At the HSE06-D3(BJ)//r2SCAN+rVV10 level, the reaction Cr(CO)6 → Cr(CO)5* + CO (neutral ligand's displacement) on α-cristobalite SiO$_2$(101) terminated by 4.9 non-geminal single silanol groups per nm² (periodic surface cell, 1.63 nm²) (remark: not checked against measurements) shows an E$_a$ from the adsorbed state of 1.64 eV, an E$_{TS}$ relative to separated reactants of 1.05 eV, an E$_a$,rev (from adsorbed products) of 0.63 eV and an overall barrier height, largest energy difference between any state and a later, higher one, counting desorption of 1.64 eV.
At the HSE06-D3(BJ)//r2SCAN+rVV10 with a ωB97M-V cluster correction level, the etch step (*Ge)2(*GeH)Ge(NH2) + H2O(g) → (*Ge)2Ge(NH2)(OH) + *GeH2 (H2O breaking the Ge-Ge dimer bond) on Ge(100)-2×1 with the dangling bond of every dimer atom saturated by one H (supercell cross-section 1.28 nm²) (remark: r2SCAN+rVV10 missed its lab check on barriers) shows an E$_a$ (from the adsorbed state) of 1.36 eV, a TS energy relative to isolated reactants of 0.96 eV and a backward activation energy E$_a$,b of 1.16 eV.